DFT results

formula & symmetry & system & theory & WF [eV] \\
\hline
ReSi & P4/nmm & (112) surface & r²SCAN & 4.99 \\
VCoAl(131) slab & Cmcm & - & r²SCAN & 4.66 \\
YCo$_3$B$_2$(30$\bar{3}$1) slab & P6/mmm & treated as non-magnetic & RPBE & 3.80 \\
BeHf$_6$N$_4$(013) slab & Cmcm & - & r²SCAN & 3.91 \\